Calculated properties

Q: What does DFT-PBEsol give for Ga at the Sc position (next to 2 As, 3 Sb and 1 Te) in Sc4Sb2AsTe (P2/m) (1 out of 16)?
A: The near-Fermi-level density of states (DOS, window half-width ≈ 0.4 eV) is 0.316 states/eV per atom.

Task: estimate the DFT-HSE06 result for Li substituting for Pd in Ba8Pd3Cu (R-3m) (1 in 6).
Answer: near-Fermi-level density of states (DOS, window half-width ≈ 0.4 eV) 0.743 states/eV per atom

Task: estimate the DFT-PBEsol result for Ta at the W position (site 5 of 5) in MoW5N6 (P3m1) (1 out of 20).
Answer: near-Fermi-level density of states (DOS, window half-width ≈ 0.4 eV) 0.657 states/eV per atom

Q: What does DFT-PBEsol give for a neutral Se interstitial in CaLa3Se4 (Cmmm) (32-atom cell)?
A: The near-Fermi-level density of states (DOS, window half-width ≈ 0.4 eV) is 0.442 states/eV per atom.